Calculated properties

PET-OMat-S (machine-learned potential) gives the (001) surface of pyrite CuS2 (5.7 Å thick) a γ_surf of 0.12 J m⁻².
PBE+D3(BJ) predicts that the (11-20) surface of NaBiS2 [R-3m] (4.1 Å film) (remark: doubtful: it includes the strain energy of another functional's geometry) has a γ_surf of 0.56 J m⁻².
SevenNet-l3i5 (machine-learned potential) predicts that LiNa3B4O8 [No. 1] has a Debye characteristic temperature from elastic data of 441.5 K.
PET-OMat-S (machine-learned potential) predicts that Na2Ag2Sb4Se7S [Cm] has a formation energy from the elements of -0.39 eV atom⁻¹.
DFT (PBEsol) gives neutral Ga on the In site (site 2 of 4) in a sheet of Ga2In4Se5S (supercell of 36 atoms) a vertical distance between the top and bottom atoms of 5.377 Å, a mean outward NN displacement Δr around the defect of -0.159 Å and a maximum host-atom displacement Δr_max of 0.179 Å.
DFT-LDA gives VWS3Se [No. 156] a DOS near EF (about ±0.4 eV) of 0.377 states/eV per atom, a spin polarization near EF of -6.19 % and a largest local spin magnetic moment μ_spin of 0.375 μB.
RPBE gives ZrSrO3 [No. 62] (remark: doubtful: it includes the strain energy of another functional's geometry) a formation energy from the elements of -3.23 eV atom⁻¹. As measured, it has a formation enthalpy of -1778.2 kJ/mol (298 K).
DFT (PBEsol) gives the (11-20) surface of MoP [No. 187] (4.8 Å thick) a WF of 4.81 eV.
WC gives a film, in (11-20) orientation, of AlScY2O6 (~8 Å thick, outermost O replaced by S) an EA of 4.10 eV.
PBE+D3(BJ) gives WSSe [No. 44] (remark: doubtful) a me* of 0.47 m_e.
rSCAN predicts that Fe2AlO4 spinel [Fd-3m] has a net magnetic moment μ of 1.29 Bohr magnetons per atom.
r2SCAN meta-GGA gives the (100) surface of AlInGaN3 [No. 12] (7.5 Å thick) (remark: doubtful: it includes the strain energy of another functional's geometry) a γ_surf of 2.31 J m⁻².
DFT (PBEsol) gives Pd2GeSi [No. 31] an atomic volume of 15.2 Å³ per atom.
r2SCAN meta-GGA gives a neutral Se vacancy in ZrSSe [No. 74] (supercell of 24 atoms) a mean outward NN displacement Δr around the defect of 0.319 Å and a maximum host-atom displacement Δr_max of 0.365 Å.
DFT (PBE) gives a neutral Si vacancy in ZrVSi [P4/nmm] (24-atom cell) a mean outward NN displacement Δr around the defect of -0.010 Å and a maximum host-atom displacement Δr_max of 0.024 Å.
DFT (PBEsol) predicts that F substituting for O (next to 1 Si) in MoSiO4 [Cmmm] (6.25% F) (remark: doubtful: the cells may differ in a second way, such as a distortion that only some of them made, so their differences needn't come from the stated change) has a DOS near EF (about ±0.4 eV) of 0.192 states/eV per atom.